Computed values

formula	symmetry	system	lab value	functional	remark	result
V3C	Pnma	-	-	DFT (PBEsol)	-	density of states within about 0.4 eV of the Fermi energy 0.818 states/eV per atom; total energy with respect to the Cmcm structure 10.07 meV per atom
CoPd5	P-6m2	-0.8% biaxial strain in the (0001) plane	-	MVS	-	net spin moment 0.64 μB/atom
DyHO2	No. 11	-	density 7170 kg/m³ (monoclinic)	DFT (PBEsol)	-	ρ 7.499 g/cm^3; ⟨d_NN⟩ 1.617 Å; lattice parameter a 4.264 Å; lattice parameter b 3.614 Å; c-axis lattice parameter 5.929 Å; β angle of the conventional unit cell 108.6 degrees
intermetallic SrMgCu4Sn2	No. 166	-	-	r2SCAN meta-GGA	-	formation energy per atom -0.15 eV atom⁻¹
manganese boride Mn3B4	No. 71	ε_biax = -2.4% in the (100) plane	-	DFT (PBEsol)	-	net spin moment 0.58 μB/atom
La3Pd4Ga4	Immm	-	-	PET-OMAD-S (machine-learned potential)	doubtful: it relaxed to a cell whose proportions differ from the given one's by over 8%	lowest optical phonon frequency at Γ (imaginary shown as negative) 37.09 cm-1
C12H8AgN5Se3	No. 5	-	-	rVV10	-	calculated minimum direct energy gap 0.388 eV
rubidium titanium bromide Rb2TiBr5	No. 123	-	-	rMS-RPBEl	-	net spin moment 0.12 μB/atom
titanium selenide TiSe	No. 62	ε_[001] = +1.6%, uniaxial	-	DFT (PBEsol)	-	density of states within about 0.2 eV of the Fermi energy 0.555 states/eV per atom; elastic strain energy 1.464 meV per atom; applied uniaxial stress (σ > 0 for tension) 1.766 GPa
Zn4SSe2Te	P-4m2	-	-	DFT (PBEsol)	-	directionally averaged hole effective mass (harmonic mean) 0.236 mₑ; Voigt–Reuss–Hill shear modulus 28.39 GPa; VRH-averaged elastic modulus E 74.25 GPa; elastic stiffness c11 111.0 GPa; elastic stiffness c12 30.98 GPa
LuMgSn2	P4/nmm	-	-	DFT (PBEsol)	-	formation energy per atom -0.46 eV atom⁻¹
K4NaLiB2P4	No. 8	-	-	DFT-LDA	-	V/N 23.8 Å^3/atom